Computed values

Q: What does HSE06 (relaxed in HSE06) give for Cl_O in a-InGaZnO4 (cooling rate 3 K/ps) (where the removed O had bonds to Ga (1.85 Å), Zn (1.96 Å) and In (2.16 and 2.38 Å)) (remark: a learned potential made the glass; not checked against measurements; one site in one model)?
A: The O vacancy filling energy relative to ½Cl2 (q = 0 empty, q = +1 filled, EF at the CBM, negative if exothermic) is -0.54 eV and the O vacancy filling energy relative to ½Cl2 (q = +2 empty, q = +1 filled, EF at the CBM, negative if exothermic) is -2.25 eV.